First-principles data

Compound  System  Functional  Remark  Charge-state +1 formation energy (E<sub>F</sub> at the VB maximum) [eV]  Charge-state 0 formation energy (E<sub>F</sub> at the VB maximum) [eV]
CNAS (Ca<sub>3</sub>Al<sub>3</sub>NbSi<sub>2</sub>O<sub>14</sub>)  Ca-site La, under the most favorable growth conditions for the defect  r2SCAN with HSE06 band edges  further charges may be stable  -3.85  0.38